| compound | symmetry | functional | result |
|---|---|---|---|
| Ti2TaGe2Si4 | P2 | DFT (PBE) | mean separation ⟨d⟩ between tantalum and its 10 closest neighbors 2.733 Å; mean separation ⟨d⟩ between titanium and its 10 closest neighbors 2.720 Å |
| TaGeSi | Cm | r2SCAN meta-GGA | mean separation ⟨d⟩ between tantalum and its 10 closest neighbors 2.735 Å |